Simulation summary

calcite-type VBO3 (space group R-3c) was studied in harmonic phonons (r2SCAN+U, with PBEsol+U's Born charges), where its lowest optical phonon frequency at Γ from r2SCAN+U (negative if imaginary) equals 249 cm^-1, its ω_max(Γ) (r2SCAN+U, no LO-TO splitting) equals 1214 cm^-1, its r2SCAN+U frequency of the lowest cell-doubling zone-boundary phonon (imaginary modes listed as negative) equals 157 cm^-1, its r2SCAN+U most negative phonon frequency (0 if no imaginary modes) equals 0 cm^-1, its highest r2SCAN+U phonon frequency equals 1346 cm^-1 and its average phonon frequency (r2SCAN+U) equals 557 cm^-1. cubic NiCaO₂ (space group Fd3̄m) was studied in harmonic phonons (r2SCAN+U, with PBEsol+U's Born charges), where its lowest optical phonon frequency at Γ from r2SCAN+U (negative if imaginary) equals 158 cm^-1, its ω_max(Γ) (r2SCAN+U, no LO-TO splitting) equals 529 cm^-1, its r2SCAN+U frequency of the lowest cell-doubling zone-boundary phonon (imaginary modes listed as negative) equals 120 cm^-1, its r2SCAN+U most negative phonon frequency (0 if no imaginary modes) equals 0 cm^-1, its highest r2SCAN+U phonon frequency equals 580 cm^-1 and its average phonon frequency (r2SCAN+U) equals 314 cm^-1.